First-principles data

Ti₄AlGeC₂ (P-6m2), neutral vacancy on the Ge sublattice, 32-atom host supercell, chemical potentials taken from the elemental phases by PBEsol => formation energy 2.53 eV
Ba2ScPd4Sb3 (P-4m2), neutral Pd vacancy (site 2 of 3), 30-atom cell, from the pure elements by r2SCAN+SOC (remark: doubtful: it includes the strain energy of another functional's geometry) => formation energy 0.96 eV
Zr6RhAs2 (P31m), neutral N interstitial, 27-atom cell, from the pure elements by HSE06 (remark: doubtful: it includes the strain energy of another functional's geometry) => formation energy -1.56 eV
Fr3LuF6 (I4/m), neutral F vacancy (6-fold site), 30-atom cell, from the pure elements by HSE06 (remark: doubtful: it includes the strain energy of another functional's geometry) => formation energy 6.37 eV
ordered Mg₀.₅Zn₀.₅O (C222), neutral vacancy on the Zn sublattice (site 1 of 2), 24-atom host supercell, chemical potentials taken from the elemental phases by LAK (remark: doubtful: it includes the strain energy of another functional's geometry) => formation energy 6.38 eV
FeCo₈Ni₃ (P-31m), neutral Co-on-Ni antisite defect (site 2 of 2), 36-atom host supercell, chemical potentials taken from the elemental phases by PET-OMat-S (machine-learned potential) => formation energy -0.03 eV
Ag3GaAl2 (Pmmn), neutral Ag vacancy (site 1 of 2), 24-atom cell, from the pure elements by r2SCAN => formation energy 0.60 eV
Ca₃MgO₄ (P4/mmm), neutral vacancy on the Ca sublattice (site 2 of 2), 32-atom host supercell, chemical potentials taken from the elemental phases by r2SCAN => formation energy 9.24 eV